{"formula": "Fe2CoNi", "sg": "P4/mmm", "xc": "MACE-MPA-0 (machine-learned potential)", "bulk modulus B [GPa]": 181}